Calculated properties

| Compound | Case | Functional | Remark | Specific resistance added to the clean boundary's [fΩ m²] | Specific resistance [fΩ m²] | Mean electron reflection probability [%] | Landauer conductance per area [×10¹⁵ S/m²] |
|---|---|---|---|---|---|---|---|
| Zn solute at the (10-12)[1-210] STGB in hcp Ru | Ru-site substitution, solute areal density 2.92 nm⁻² | LAK + Landauer transport | the same calculation in r2SCAN missed its lab check on pure metals' clean boundaries; may not be converged | 0.030 | 0.580 | 50.3 | 0.8672 |
| Mn at the symmetric Σ5 (310)[001] tilt GB in Mo (bcc) | Mo-site substitution, solute areal density 6.37 nm⁻² | LDA + Landauer transport | the same calculation in r2SCAN missed its lab check on pure metals' clean boundaries; the functionals differ widely on the added resistance; what a magnetic solute adds depends strongly on the functional; the functionals differ on the solute's moment; may not be converged | 0.070 | 0.700 | 47.2 | 0.6747 |
| S at the Σ3 (111)[1-10] symmetric tilt grain boundary (coherent twin) in fcc Cu | substituting for Cu, 1.51 solute atoms per nm² | LAK + Landauer transport | the same calculation in r2SCAN missed its lab check on pure metals' clean boundaries; the solute hardly binds there; the solute's site lies off the boundary plane; may not be converged | 0.226 | 0.252 | 21.9 | 0.8703 |